compound, symmetry, case, method, remark, result
monoclinic TcSbO₂F₈, P2₁/c, "(101̄) surface plane, outermost layer O (out of OF₂), subsurface O, F (out of OF₂), Tc (out of TcF), 2 F, F, 2 F, F (out of TcF), OF (out of OF₂), Sb, O, Sb, 2 F (out of OF₂) and TcF, from the bulk band edges", r2SCAN+rVV10, -, ionisation energy 9.37 eV
tetragonal silver tetraiodomercurate (Ag₂HgI₄), P4̄2m, Li_Hg defect, r2SCAN+rVV10 with HSE06 band edges, further charges may be stable, acceptor level (0/1-) above Ev 0.05 eV; acceptor level (0/1-) below Ec 1.98 eV
rhombohedral YMg₂Ni₉, R3̄m, "(011̄2) surface plane, outermost layer 3 Ni, subsurface Mg", r²SCAN, -, magnetization integrated within the sphere around each topmost Ni atom 0.60 μ_B
monoclinic zirconia, P2₁/c, (Fᵢ + Al_Zr) complex, HSE06, Al_Zr–F_i can rearrange into a lower defect, metastable double acceptor level (1-/2-) above Ev 1.77 eV; metastable double acceptor level (1-/2-) below Ec 3.44 eV
monoclinic nickel thiocyanate (Ni(SCN)₂), C2/m, -, r2SCAN+rVV10, -, E_exfol 15.3 meV/Å^2; energy of exfoliation 41 meV/atom; single-layer ionisation potential 6.03 eV; electron affinity of an isolated layer 4.56 eV
cubic Mg₃CdTe₄, P4̄3m, "Al_Mg defect, in the growth limit that most favours this defect", r2SCAN+rVV10 with HSE06 band edges, -, E_form at the VBM (q = +1) -1.33 eV; E_form at the VBM (q = -1) 3.89 eV
α-strontium pyrophosphate, -, "(100) surface plane, outermost layer O (out of SrO), subsurface P, 2 O, O, Sr (out of SrO), 2 O, Sr, PO, PO, Sr, 2 O and SrO, from the bulk band edges", r²SCAN, -, ionisation energy 8.32 eV
orthorhombic Ba₂PdF₆, Cmce, -, r²SCAN, -, formation energy from the elements -3.28 eV atom⁻¹
tetragonal Zr₄Cr₄Si₇, I4/mmm, "(100) surface plane, outermost layer Zr₂Si₆, subsurface Si", r²SCAN, -, work function 4.23 eV
diamond cubic silicon, Fd3̄m, (As_Si + Al_Si) complex, HSE06, -, "E_bind for p-type limit, EF = Ev (positive = bound) 0.82 eV; E_bind for EF = Ev + Eg/2 (positive = bound) 0.82 eV; E_bind for n-type limit, EF = Ec (positive = bound) 0.82 eV; E_bind for neutral pair from neutral constituents (positive = bound) 1.97 eV"
Ga₀.₆₃₃Mn₀.₃₆₇Sb, F4̄3m, random alloy, r2SCAN+rVV10, -, volume 28.8 A^3/atom
Na2OsO4, P-62m, "(11-20) surface, ending in Na3O2 over O, from the bulk band edges", HSE06, -, ionisation energy 4.88 eV
zinc-blende cadmium telluride, -, (Na_Cd + Na_Cd) complex, r²SCAN, a lower state of Na_Cd–Na_Cd(0) may be missing, metastable acceptor level (0/1-) above Ev 0.41 eV
trigonal Sr₃Al₃Ge₂SbO₁₄, P321, As_Ge defect, r2SCAN with HSE06 band edges, -, zero-phonon line for hole capture in charge state -1 3.64 eV; lattice relaxation energy for hole capture by the -1 charge state 1.59 eV; avg. phonon energy (h⁺ capture at q = -1) 54 meV; classical barrier for nonradiative hole capture in charge state -1 0.66 eV; PL peak position for radiative hole capture by the -1 charge state 2.04 eV; emission bandwidth at 300 K for hole capture by a center of charge -1 0.78 eV
orthorhombic lanthanum indate, Pnma, "(001) surface plane, outermost layer 2 O, subsurface O", r²SCAN, -, outward relaxation of surface O atoms relative to the slab center -0.28 Å
orthorhombic RbLiHfS₃, Cmcm, V_Hf defect, r2SCAN with HSE06 band edges, further charges may be stable, transition level (2+/0) above Ev 0.68 eV; transition level (2+/0) below Ec 1.83 eV; transition level (0/4-) above Ev 1.41 eV; transition level (0/4-) below Ec 1.10 eV